Calculated properties

The nearest metal to an H on metal at an O vacancy holding one H (charge +1) in amorphous In-Ga-O with In:Ga = 1:2 was studied in r2SCAN ΔSCF (remark: not checked against measurements; a learned potential made the glass; some sites aren't minima in HSE06; some sites include a lasting rearrangement of the glass), where its 1σ scatter in ΔE<sub>B</sub>(Ga 2p) over 21 sites where the atom is Ga equals 0.24 eV.